## LiC2O2 (space group C2/m)
HSE06 results
calculated band gap E_g: 3.7 eV